Computed values

We ran r2SCAN on the (101̄7) surface plane of lutetium magnesium oxide Lu₄Mg₃O₉ (space group R32, no. 155) and found that its surface energy σ is 1.19 J/m².
We ran r2SCAN+rVV10 on P4/nmm SrHCl(001) on P63/mmc MoS2(0001) and found that its work of separation is 0.239 J/m², its shortest nearest-neighbour distance across the interface is 3.43 angstrom and its interface dipole Δ is -0.0707 eV.
We ran r2SCAN+rVV10 on hexagonal Hf₂S(101̄0) grown on zinc-blende BeTe(110) and found that its shortest nearest-neighbour distance across the interface is 2.04 angstrom and its interface dipole Δ is 0.241 eV.
When cubic HfN(100) grown on cubic LaAlO₃(110) is calculated with r2SCAN+rVV10, the shortest nearest-neighbour distance across the interface is 2.08 angstrom and the interface dipole Δ is -0.818 eV.
We ran r2SCAN+rVV10 on cubic BaNbO₃(110) grown on tetragonal CuAlSe₂(101) (remark: this method failed a lab check: work of separation) and found that its work of separation is 1.05 J/m².
When the fcc Ag(100)/tetragonal BiOF(001) interface is calculated with r2SCAN+rVV10 with HSE06 band edges (remark: this method failed a lab check: a barrier's change between two metals on one substrate), the φ_Bn is 0.663 eV and the φ_Bp is 3.54 eV.
We ran r2SCAN+rVV10 on P63mc GaN(0001)A on Pnma SrH2(001) and found that its work of separation is 1.45 J/m² and its shortest nearest-neighbour distance across the interface is 1.03 angstrom.
We ran r2SCAN+rVV10 on cubic GaP(110) grown on tetragonal AlInP₂(100) [zincblende (110)] and found that its work of separation is 2.10 J/m², its shortest nearest-neighbour distance across the interface is 2.37 angstrom and its interface dipole Δ is 0.0505 eV.